According to r²SCAN, fluorine impurity at the CSL Σ3 (111)[11̄0] symmetric tilt boundary in face-centred cubic rhodium (most stable interstitial site, one solute atom per 0.75 nm²) (remark: this method missed its lab check) has an energy change on moving the solute from a substitutional site in bulk Rh to the segregation site of 1.31 eV.